Computed values

a-InGaZnO4 model prepared by cooling at 3 K/ps, H atom (neighbours Ga at 1.61 Å (which has 3 O), In at 1.99 Å (5 O); nearest O at 2.52 and 2.74 Å) at an O vacancy holding one H (charge +1; as H on metal; the missing O was bonded to 2 In and 1 Ga; nearest metals Ga at 1.8 Å, In at 2.0 Å, In at 2.4 Å, Zn at 3.2 Å and Zn at 3.3 Å); LAK on r²SCAN geometries (remark: such values missed their lab check, which had only other elements; a learned potential made the glass); ²H quadrupolar coupling constant (C_Q) 0.077 MHz; quadrupolar asymmetry 0.36